Compound & Space group & System & Theory & Remark & Result \\
\hline
monoclinic ZrO₂ & #14 & Zr vacancy, charge -3, spin 1/2, about C1 symmetry, nucleus: Zr with 7 O at 2.04 to 2.29 Å, 2.06 Å from the atom with the most spin & PBEsol on HSE06 geometries & this charge is never the stable one; the isotropic part is numerically unsure by about 3 MHz; the isotropic part lacks core polarization & isotropic hyperfine parameter a for zirconium-91 9.65 MHz \\
bare Cu(111) & - & F atom (bonded to 3 Cu of the surface) of reacted GeF4 (split into F3Ge (on Cu) and F (on Cu)), coverage 1.14 per nm² & RPBE ΔSCF on r²SCAN+rVV10 geometries & its lab check passed, but had no case like this; other products may be lower & F 1s BE (vs. E_F, one-point calibration to experiment) 683.08 eV \\